DFT results

compound; symmetry; system; method; remark; result
reaction MoO2(acac)* → MoO(acac)* + O* on Mo(110); -; acac: acetylacetonate; harmonic transition-state theory on rev-vdW-DF2; "this method missed its lab check on barriers; the barrier may be too low, as DFT didn't follow the whole path"; "log10 of the forward rate constant in s⁻¹ (200 °C) 10.4; log10 of the forward rate constant in s⁻¹ (300 °C) 10.9; log10 of the forward rate constant in s⁻¹ (400 °C) 11.3; log10 of the backward rate constant in s⁻¹ (300 °C, per site at unit coverages) 2.6"
2-atom Ir cluster on the β-Si3N4(10-10) surface terminated by 4.5 NH2 and 4.5 NH per nm²; -; lowest form found, unreacted with the surface; HSE06+D3(BJ)//r²SCAN+rVV10; "the same calculation in r2SCAN+rVV10 missed its lab check; a lower flat form between the capping groups may have been missed; rests on an intact structure that is metastable against reacting with the surface"; binding energy per atom against free atoms (positive if bound) 3.21 eV
Ru_3 cluster on the clean Ta-terminated θ-TaN(0001) surface; -; lowest flat-lying form; DFT (PBEsol); -; "shortest Ru-Ru distance within the cluster 2.86 Å; shortest distance to a surface Ta atom 2.49 Å; net Bader charge on the cluster -2.05 e; net Hirshfeld spin moment on the cluster 0.0 μB; adhesion energy against the free cluster frozen in this shape (positive if bound) 17.19 eV"
the aqueous equilibrium [Bi(H2O)8]³⁺ + NH2OH ⇌ [Bi(NH2OH)(H2O)7]³⁺ + H2O; -; ligand, in any protonation state: hydroxylamine; ωB97M-V/SMD//B3LYP-D4 with no outer waters; "this method missed its lab check; the method's mean absolute error on like measurements is 8.1 log units"; "log10 of the binding constant at 25 °C 3.2; standard Gibbs energy of reaction at 25 °C -18.1 kJ/mol"
one Ti atom on free-standing pristine monolayer MoS2 in the 1H phase, under 6% biaxial tension; -; at the transition state for passing through; r²SCAN+rVV10; the highest hop lies on one face, not in the crossing; "distance from the sheet's mid-plane 2.93 Å; Bader charge of Ti 1.30 e; shortest Ti-S distance 2.34 Å; shortest Ti-Mo distance 3.11 Å; deformation energy of the sheet 0.24 eV"
a Ge dangling bond (backed by three Ge) near the interface of GeO2 on Ge(001) (model 2); -; 2.3 Å into the Ge from interface 1, total charge 0, reaction: Ge• + H2 → Ge-H + H; HISS; "one path at one site in one model; the released atom ends up bonded, not free; not checked against measurements"; "energy of the initial state relative to the neutral dangling bond alone and H2 in the gas 0.09 eV; energy of the transition state relative to the neutral dangling bond alone and H2 in the gas 1.31 eV; reaction energy from separated reactants to separated products 1.31 eV"
AlN(0001), with NH2 on three in four of the top Al atoms and NH3 on the rest; -; "reaction N-H* + Ru(chd)(CO)3 → N-Ru(CO)3(chd·H)* (with further changes of bonds; Ru(chd)(CO)3 = tricarbonyl(1,3-cyclohexadiene)ruthenium), 1.00 nm² cell"; rev-vdW-DF2//r²SCAN+rVV10; "r2SCAN+rVV10 missed its lab check on barriers; the polar slab has an unscreened field"; "activation barrier (from the adsorbed state) 2.61 eV; transition-state energy (relative to the separated reactants) 2.10 eV"
unsupported orthorhombic GeO2(110) film (α-PbO2 type, Pbcn, 5 cation layers); -; indexed on a 4.3 × 5.3 × 4.8 Å cell, bare; r²SCAN+rVV10; "not checked against measurements; the k-mesh can miss a band edge"; "ionisation energy (mean of both faces) 7.96 eV; electron affinity (mean of both faces) 5.55 eV; calculated band gap (counting any surface states) 2.41 eV"
4H-SiC; P63mc; O on C's site next to O on C's site, 4H polytype, charge +2, C1 symmetry; HSE06 at r²SCAN's lattice; -; "mean distance from O to 3 Si neighbours (for the defect's O with the shorter distance to its nearest Si) 1.806 Å; mean distance from O to 3 Si neighbours (for the defect's O with the longer distance to its nearest Si) 1.856 Å"
Hf0.5Zr0.5O2 (Pca2₁) doped with Ti at 6.25% of the cation sublattice; -; clamped to the polar phase's (111) plane at -1% biaxial strain, in its own lowest orientation, one quasi-random Hf15Zr15Ti2O64 cell; r²SCAN+rVV10; not checked against measurements; energy relative to the polar Pca21 film 0.0 meV per formula unit
free-standing (101) slab of tetragonal (P42/nmc) HfO2 with 5 cation layers; -; indexed on a 3.6 × 3.6 × 5.2 Å cell, at +1.5% biaxial strain, bare; one-shot HSE06 on r²SCAN+rVV10 orbitals and geometries; "not checked against measurements; it may have no barrier to the lower form; only metastable; the k-mesh can miss a band edge"; electron affinity (from the bulk band edge, mean of both faces) 2.08 eV
hydroxylated α-cristobalite SiO2(101) with 4.9 single silanols per nm²; -; "reaction Ga-O-H* + Hf(NMe2)4 → Ga-O-Hf(NMe2)3* + HNMe2 (next cycle's ligand exchange; following O-H* + GaMe3 → O-GaMe2* + CH4 and then O-GaMe2* + H2O → O-GaMe(OH)* + CH4 and then O-GaMe(OH)* + H2O → O-Ga(OH)2* + CH4; the grafted Ga is bonded to one O and one OH of the surface), 1.63 nm² cell"; HSE06-D3(BJ)//r²SCAN+rVV10; "not checked against measurements; other bonds change too"; "reaction energy (from the separated reactants to the separated products) -1.31 eV; reaction energy (from the separated reactants to the adsorbed products, before desorption) -2.96 eV; desorption energy of the gaseous product 1.65 eV"
W(110) with adsorbed ZnF2; -; -; RPBE//rev-vdW-DF2; "the same calculation in rev-vdW-DF2 missed its lab check; an adsorbate has partly split; some starts fell apart, so it may be short-lived"; "adsorption energy (negative if bound) -1.87 eV; formation energy (against Zn(s), HF(g) and H2(g)) -1.71 eV"
clean NiAl(110); -; F atom (bonded to 2 Al of the surface) of reacted SF4 (split into S (on Al and Ni), 2 × F (on Al and Ni) and 2 × F (on Al)), coverage 1.08 per nm²; r²SCAN on r²SCAN+rVV10 geometries; other products may be lower; "Bader charge of F (ground state) -0.91 e; Bader charge of F (with the core hole, counting its charge) -0.14 e; adsorbate's gain of Bader electrons with the core hole (which overstates the charge transfer) 0.29"
D023 Al3Zr; I4/mmm; r2SCAN structure; LAK + Boltzmann transport with a constant mean free path; the same calculation in r2SCAN missed its lab check; "apparent carrier density from the size of the mean Hall coefficient at 295 K 6.37 ×10²² cm⁻³; Hall mobility at 295 K per nm of mean free path 0.511 cm²/(V s)"
aqueous cleavage of the Si-C bond of Si(OH)3-C≡CH (a cluster model of a low-k film, as made or after a plasma) by F⁻; -; 3 further explicit waters, etchant at 1 mol/L, associative path; LC-ωPBE-D3(BJ)/SMD//B3LYP-D4; "this method missed its lab check; the change with temperature is unreliable; B3LYP-D4 and ωB97M-V disagree, so the saddle may be misplaced"; log10 of the Eyring rate per bond in s⁻¹ (80 °C, 1 mol/L of etchant) 1.7
Sc at the Σ9 (221)[1-10] symmetric tilt grain boundary in fcc Cu; -; one solute atom per 0.77 nm²; r2SCAN meta-GGA; not checked against measurements; free-surface segregation energy from a substitutional site in bulk Cu (negative if bound) (solute left where the cleavage finds it) -0.46 eV
low-density a-InGaZnO4 model with ρ = 5.24 g·cm⁻³; -; "O atom (bonded to 2 Ga and 1 Zn; 2.94 Å from the defect) at an O vacancy holding one H (charge +1; as H on metal; the missing O was bonded to 2 Ga and 2 Zn; nearest metals Ga at 1.8 Å, Ga at 1.9 Å, Zn at 2.6 Å, Zn at 3.3 Å and Zn at 3.6 Å)"; HSE06 on r²SCAN geometries; "such values missed their lab check; a learned potential made the glass"; quadrupole coupling C_Q of ¹⁷O 5.35 MHz
F loss from SiFI* to give SiI* and F* on the Si-terminated (10-11) facet of hexagonal-phase MoSi2; -; -; optB88-vdW//rev-vdW-DF2; "the same calculation in rev-vdW-DF2 missed its lab check; the surface itself rearranges"; activation barrier from the adsorbed reactant 0.57 eV
a-Ga2O3; -; "Ga atom (neighbours O at 1.86, 1.92 and 1.94 Å; H at 1.54 Å; nearest metal Ga at 3.16 Å; 1.54 Å from the defect) at an O vacancy holding one H (charge +1; as H on metal; the missing O was bonded to 3 Ga; nearest metals Ga at 1.7 Å, Ga at 2.5 Å, Ga at 2.6 Å, Ga at 3.6 Å and Ga at 3.6 Å)"; r2SCAN meta-GGA; "such values missed their lab check; a learned potential made the glass; includes a lasting rearrangement of the glass"; "quadrupole coupling C_Q of ⁷¹Ga -30.6 MHz; field-gradient asymmetry η 0.52"
wz-GaN with a cation-site Sc concentration of 50%; -; (0001) film at 0% biaxial strain, one quasi-random Ga24Sc24N48 cell, single domain; DFT-LDA; not checked against measurements; "elastic constant C11 270 GPa; elastic constant C12 160 GPa; elastic constant C13 136 GPa; elastic constant C33 138 GPa; elastic constant C44 83 GPa"
bare Ru(0001); -; "C atom (in C2H6ClSi; bonded to 3 H and Si, and to Ru of the surface) of reacted SiMe2Cl2 (split into C2H6ClSi (on Ru) and Cl (on Ru)), coverage 0.99 per nm²"; PBEsol ΔSCF on r²SCAN+rVV10 geometries; "not checked against measurements; other products may be lower"; core-level C 1s binding-energy shift (relative to C bonded to 3 H and Si in gaseous SiMe2Cl2, after adding the adsorbate-free surface's work function) -1.68 eV
wz-Al0.67Sc0.33N with a cation-site La concentration of 8.33%; -; (0001) film at 0% biaxial strain, one quasi-random Al28Sc16La4N48 cell, uniform polarization reversal through the layered hexagonal structure; DFT-LDA; not checked against measurements; "switching barrier 267.4 meV per formula unit; energy of the reversed state relative to the start, with the dopants left in place 12.2 meV per formula unit; spontaneous polarization (half the charge switched along c) 103.3 μC/cm²"
Rh; Fm-3m; jump of one solute Nb atom into a neighboring Rh vacancy, 2.69 Å jump with fractional vector 0, 0.5, 0.5; DFT (PBEsol); not checked against measurements; energy barrier 1.59 eV